Task: estimate the RPBE at r2SCAN's lattice result for a complex of a Si-on-As substitution and a N-on-As substitution in ZB gallium arsenide (defect charge -1, Cs point symmetry).
Answer: mean distance from N to 4 Ga neighbours (for the defect's N, 64-site cell, one k-point) 2.083 Å and mean distance from Si to 4 Ga neighbours (for the defect's Si, 64-site cell, one k-point) 2.387 Å